Computed values

Task: estimate the r²SCAN result for LaY₂Al₉ [R3̄m].
Answer: volume-normalized absorption cross section of a small nanosphere in water (400–700 nm) 12 μm²/μm³ and volume-normalized absorption cross section of a small nanosphere in water (700–1350 nm) 3.2 μm²/μm³

Task: estimate the r²SCAN result for TbAl₄ [Imma].
Answer: volume-normalized absorption cross section of a small nanosphere in water (400–700 nm) 8.9 μm²/μm³ and volume-normalized absorption cross section of a small nanosphere in water (700–1350 nm) 3.2 μm²/μm³